Computed values

| compound | space group | method | V_zz at the Y nucleus [×10²¹ V/m²] | EFG asymmetry parameter η at the Y site | V_zz at the Zn nucleus [×10²¹ V/m²] | EFG asymmetry parameter η at the Zn site | unsigned quadrupole coupling constant (QCC) of Zn [MHz] | highest nuclear quadrupole resonance frequency of zinc [MHz] |
|---|---|---|---|---|---|---|---|---|
| Pd4 Si3 Y2 Zn1 | P-4m2 | r2SCAN | 2.72 | 0.37 | -0.61 | 0.00 | 1.80 | 0.539 |